DFT results

Within PET-OMAD-S (machine-learned potential), Ba₂ZrTaO₆ (Fm3̄m) is found to have a polycrystalline longitudinal sound velocity of 6.235 km s⁻¹, a transverse elastic wave velocity in the polycrystal of 3.479 km s⁻¹ and a Debye characteristic temperature from elastic data of 477.6 K. Mn₂PtGe (P4/mmm) was studied in PBEsol, where its polycrystalline longitudinal sound velocity equals 4.928 km s⁻¹, its transverse elastic wave velocity in the polycrystal equals 2.609 km s⁻¹ and its Debye characteristic temperature from elastic data equals 367.9 K. VMoIr6 (Fm-3m) was studied in LDA, where its polycrystalline longitudinal sound velocity equals 5.970 km s⁻¹, its transverse elastic wave velocity in the polycrystal equals 3.523 km s⁻¹ and its Debye characteristic temperature from elastic data equals 486.0 K. Ti₆PtAg (Pm3̄) was studied in PBEsol, where its polycrystalline longitudinal sound velocity equals 5.453 km s⁻¹, its transverse elastic wave velocity in the polycrystal equals 2.759 km s⁻¹ and its Debye characteristic temperature from elastic data equals 366.6 K.